trigonal barium cadmium tantalate (space group P3̄m1) by r²SCANh => magnetic moment 0.00 μB/atom
monoclinic potassium molybdenum chloride KMo₂Cl₇ (space group C2) by DFT-r2SCAN => magnetic moment 0.00 μB/atom
B11 TiAg (space group P4/nmm) by DFT-r2SCAN => magnetic moment 0.00 μB/atom
hexagonal lithium barium antimonide LiBaSb (space group P6̄m2) by HSEsol => magnetic moment 0.00 μB/atom
trigonal calcium yttrium nitride Ca₂YN₂ (space group P3̄m1) by DFT-r2SCAN => magnetic moment 0.06 μB/atom
monoclinic lithium gadolinium tungsten boride LiGdW₂B₆ (space group Pm) by DFT-r2SCAN => magnetic moment 0.00 μB/atom
cubic intermetallic TmMg₃ (space group Fm3̄m) by DFT-r2SCAN (remark: 4f moments left out) => magnetic moment 0.00 μB/atom
monoclinic YbMoO₄Cl (space group C2/m) by DFT-r2SCAN => magnetic moment 0.14 μB/atom
rhombohedral thallium(I) hydroxide (space group R3̄m) by rev-vdW-DF2 => magnetic moment 0.00 μB/atom
tetragonal manganese tungsten chloride MnWCl₇ (space group P4₂/mmc) by r²SCAN+rVV10 => magnetic moment 0.00 μB/atom
trigonal calcium indium tin iodide Ca₃InSnI₅ (space group P3m1) by optB86b-vdW => magnetic moment 0.00 μB/atom
ScHfPt (space group Fddd) by DFT-PBE => magnetic moment 0.00 μB/atom